We ran RPBE on a (111) slab of copper (Cu) in Fm-3m (12.6 Å thick film) and found that its work function is 4.6 eV. When the (111) surface of Cu (Fm-3m) is measured, the work function is 4.76 eV ((111) face, photoelectric). When rutile-type vanadium(II) fluoride (001) (4.9 Å thick film) is calculated with PW91, the work function is 2.8 eV. We ran DFT-PBEsol on NiCoSi₂ (100) in P2₁ (4.4 Å thick film) and found that its work function is 4.8 eV. When Mo₅As₄ (110) in I4/m (13.5 Å thick film) is calculated with DFT-PBE, the work function is 4.1 eV. We ran r2SCAN+rVV10 on a (001) slab of indium (In) in Im-3m (11.2 Å thick film) and found that its work function is 4.0 eV. When In (I4/mmm) is measured, the work function is 4.1 eV. When a (0001)-oriented film of yttrium (Y) (thickness ≈ 11 Å, Zr substituted for the outermost Y) is calculated with DFT-PBEsol, the work function is 4.0 eV. We ran rev-vdW-DF2 on a 2D sheet of GeBiSbTe₄ in R3m (layer count 2) (remark: doubtful) and found that its work function is 5.4 eV. We ran DFT-r2SCAN on a (110) film of NiPd (about 8 Å thick ({100} on the underlying cubic axes), with Co for the outermost Ni) and found that its work function is 4.8 eV. When a 2D sheet of Hg₂AsI in R3m (1-layer-thick film) is calculated with r2SCAN+D4 (remark: doubtful), the work function is 4.0 eV. When a 2D sheet of Pb₃Si₂C₃ is calculated with DFT-r2SCAN (remark: doubtful), the work function is 4.2 eV. When a (010) slab of hessite (silver telluride) (8.8 Å thick film) is calculated with DFT (LDA), the work function is 4.9 eV. When a (10-11)-oriented film of antimony (Sb) (thickness t ≈ 11 Å) is calculated with DFT-PBE (remark: doubtful: a label or description may not fit the structure that was computed), the work function is 4.5 eV. When the (100) surface of Co2NiAl in I4/mmm (7.0 Å film) is calculated with DFT-PBEsol, the work function is 4.7 eV. We ran rev-vdW-DF2 on a 2D sheet of NbSTe in R3m (layer count 4) (remark: doubtful) and found that its work function is 5.1 eV. When zincblende niobium nitride (110) (16.8 Å thick film) is calculated with DFT-r2SCAN, the work function is 4.1 eV. Experiment gives NbN (phase not stated) a work function of 3.92 eV. When a (100)-oriented film of InNiPdSb (around 7 Å in thickness, indices relative to the ordered structure's axes, outermost In exchanged for Au) is calculated with optB86b-vdW, the work function is 4.7 eV. We ran DFT (LDA) on NiPtGeSi (100) in Pmn2₁ (5.3 Å thick film) and found that its work function is 4.8 eV. When the (010) surface of TiW7 in Cmmm (4.5 Å film) is calculated with DFT-r2SCAN, the work function is 4.7 eV. When InGa₂AsSb₂ (100) in I-4m2 (11.0 Å thick film) is calculated with PBE+D3(BJ), the work function is 4.4 eV. We ran DFT-r2SCAN on a (010)-oriented film of RuTiO₄ (thickness ≈ 13 Å, indexed as {110} in the underlying tetragonal cell, S substituted for the outermost O) (remark: doubtful) and found that its work function is 5.6 eV. We ran DFT-PBE on α-bismuth (10-11) (18.9 Å thick film) and found that its work function is 4.2 eV. When Bi (rhombohedral, R-3m) is measured, the work function is 4.4 eV (photoelectric). When ZrHfC₂ (10-10) in R-3m (4.7 Å thick film) is calculated with DFT-PBEsol, the work function is 3.9 eV. When a 2D sheet of mackinawite (iron(II) sulfide) in P4/nmm (layer count 5) is calculated with PBE+rVV10L (remark: doubtful), the work function is 4.9 eV. We ran DFT-PBEsol on Ni₃Mg₄ (110) in C2/m (11.4 Å thick film) and found that its work function is 3.6 eV. We ran revPBE on TiHfN (100) in Cmmm (3.5 Å thick film) and found that its work function is 3.1 eV. When the (010) surface of NbW in Cmmm (4.5 Å film) is calculated with DFT-PBE, the work function is 4.5 eV. When CoWHf (110) in Fmmm (6.4 Å thick film) is calculated with BLYP, the work function is 3.5 eV. We ran LAK on a (001) slab of silver(II) oxide (AgO) in I4₁/a (6.9 Å thick film) and found that its work function is 4.5 eV. We ran DFT-PBEsol on TiZrSi₂ (100) in Pmn2₁ (3.7 Å thick film) and found that its work function is 4.1 eV. We ran PBE+D4 on In₂Ga₂Sr (010) in Imm2 (7.3 Å thick film) and found that its work function is 3.9 eV. We ran PBE+D3(BJ) on a 2D sheet of WNbS₃Se in Cm (layer count 2) (remark: doubtful) and found that its work function is 5.6 eV. We ran DFT-PBE on BiInNi₂ (100) in Pmn2₁ (4.1 Å thick film) and found that its work function is 4.0 eV.